DFT results

| Compound | Symmetry | System | Functional | Remark | Result |
|---|---|---|---|---|---|
| (112̄0)-plane 180° domain wall of wz-Al₀.₇₅₀Sc₀.₁₂₅Y₀.₁₂₅N | - | armchair inversion domain boundary, single random configuration of 240 sites | HSE06 on r2SCAN+rVV10 geometries | not checked against measurements | σ_DW 227 mJ/m²; mean areal energy barrier for flat-wall motion over one step 204 mJ/m² |
| wurtzite GaN co-doped with Zn on 8.33% of cation sites and O on 8.33% of anion sites | - | no applied stress, one SQS realization with cell contents Ga₄₄Zn₄N₄₄O₄ | r2SCAN+rVV10 | - | unit-cell volume per cation site 22.71 Å3; axial ratio 1.628; mean u parameter 0.3767 |
| polar orthorhombic (Pca21) HfO₂ with Ba on 3.12% of the cation sites and compensating vacancies on 1.56% of the O sites | - | (111)-oriented film, ε = -3% (biaxial), one Hf₃₁BaO₆₃ special quasirandom structure, monodomain, x1 along the long cell axis, x3 along P referenced to fluorite | PBEsol | not checked against measurements | elastic modulus C11 427 GPa; elastic modulus C22 375 GPa; elastic modulus C33 355 GPa; elastic modulus C23 126 GPa; elastic modulus C13 139 GPa; elastic modulus C12 177 GPa |
| O interstitial in amorphous In-Ga-O (In:Ga = 1:1) | - | at a site where it rests at charge 0 as a peroxide ion, with O bonded to Ga at 1.92 Å, Ga at 2.08 Å, In at 2.56 Å, and O bonded to Ga at 2.07 Å, In at 2.12 Å, Fermi level at the conduction band minimum, against ½O2 | DD-PBE0 | a learned potential made the glass; not checked against measurements, and a related check on crystals missed; a single hole may be bound too weakly; one site in one model | E^f (q = -1) 0.24 eV |
| clean β-Si₃N₄(0001) surface | - | surface Si atom (bonded to 3 N, and to N of the adsorbate; 0.2 Å below the adsorbate-free surface's top heavy atom) beside intact adsorbed SiMe3(NMe2), coverage 0.67 × 10¹⁴ cm⁻² | PBEsol ΔSCF on r2SCAN+rVV10 geometries | its lab check passed, but had no case like this; the surface is metastable, as it has a lower form; at best metastable, as a reacted form is lower | binding energy E_b of the silicon 2p3/2 level with respect to the vacuum level of the surface without adsorbates (calibrated to one measured line) 106.83 eV; Si 2p3/2 binding energy shift relative to the substrate peak 0.10 eV |
| CuAu-ordered GaAlAs2 | P-4m2 | B on Al's site, an ordered alloy, with the pure elements as reservoirs | rev-vdW-DF2 with HSE06 band edges | not checked against measurements | defect formation energy E^f for a mid-gap Fermi level 1.70 eV; preferred defect charge q with the electron chemical potential at mid-gap 0.00 e |
| isolated neutral Mn–Au atom pair | - | lowest-energy state found, with respect to the isolated atoms | scalar-relativistic LDA | not checked against measurements | interaction energy ΔE_int at 0.7 Å 737.2 eV; interaction energy ΔE_int at 0.8 Å 422.4 eV; interaction energy ΔE_int at 0.9 Å 251.3 eV; interaction energy ΔE_int at 1 Å 153.5 eV; interaction energy ΔE_int at 1.1 Å 95.47 eV; interaction energy ΔE_int at 1.2 Å 60.40 eV |
| decomposition of surface-bound BHF to surface-bound BF and hydrogen adatom on Mo(111) | - | - | rev-vdW-DF2 | this method missed its lab check | reaction barrier measured from the adsorbed reactant 0.18 eV |
| SiMe3(NMe2) adsorbed on bare GaN(10-10) | - | coverage 1.01 per nm², reacted: split into SiC4H12N (on Ga and N) and CH3 (on Ga), 1 Si-C bond opened | rev-vdW-DF2//r2SCAN+rVV10 | not checked against measurements; other products may be lower | reactive chemisorption energy, gas-phase reference (negative = exothermic) -3.21 eV |
| Ti₂CN | I4₁/amd, No. 141 | vacancy-mediated Cu diffusion, ordered compound, not a random alloy, X_Ti–V_Ti pair (X = migrating atom) | PBEsol on r2SCAN geometries | the same calculation in r2SCAN missed its lab check | Q at fixed vacancy concentration 3.56 eV |
| SiHCl2 adsorbed on Si-terminated PtSi(011) (axes b < a < c) precovered with 5.1 F per nm² | - | periodic surface cell of 1.58 square nanometres | rev-vdW-DF2 | - | net Bader charge of the adsorbate 0.28 e; adsorbate-induced work function change 0.01 eV; highest harmonic vibrational frequency of the adsorbate 2204 cm-1 |
| reactant complex of the gas-phase abstraction Ni(acac)2 + H → Ni(CH3C(O)CHC(CH2)O)(acac) + H2 | - | quartet; acac: acetylacetonate | r2SCAN-D4//ωB97X-D3(BJ) | not checked against measurements; a ground state's spin is unsure | enthalpy relative to the separated reactants at 298 K -3.5 kJ mol⁻¹ |